Computed values

[r2SCAN+rVV10] Ba2CuZn in P63/mmc: magnetic moment per atom = 0.00 μB per atom
[r2SCAN+rVV10] Cs8Br4Cl3 in #12: magnetic moment per atom = 0.00 μB per atom
[r2SCAN] Cs2KNp2O7 in #4: magnetic moment per atom = 0.00 μB per atom
[r2SCAN+rVV10] NaBr2Cl6 in C2/c: magnetic moment per atom = 0.00 μB per atom
[r2SCAN] BiGeTeO6 in #163: magnetic moment per atom = 0.00 μB per atom
[PBE0] hcp holmium (remark: 4f moments left out): magnetic moment per atom = 0.69 μB per atom; vs lab value: saturation moment per atom 10.3 μB (observed saturation moment)
[r2SCAN+U] RbK2CrF8 in #10: magnetic moment per atom = 0.17 μB per atom
[r2SCAN] RbC6O2Br4 in P212121: magnetic moment per atom = 0.00 μB per atom
[r2SCAN] AgTeSeO6 in C2/c: magnetic moment per atom = 0.00 μB per atom
[r2SCAN+rVV10] Rb5HfS4 in Pmmn: magnetic moment per atom = 0.00 μB per atom
[r2SCAN] Ba2GdPuO6 in Fm-3m: magnetic moment per atom = 0.00 μB per atom
[r2SCAN] Ti3Te4 in #12: magnetic moment per atom = 0.57 μB per atom
[HSE06] xenotime ytterbium(III) phosphate (remark: in its own antiferromagnetic order): magnetic moment per atom = 0.00 μB per atom
[r2SCAN+rVV10] Ba7As3 in P63mc: magnetic moment per atom = 0.00 μB per atom
[r2SCAN] Sr2LaRh in P4/nmm: magnetic moment per atom = 0.00 μB per atom
[r2SCAN] La3PdGe3 in #44: magnetic moment per atom = 0.00 μB per atom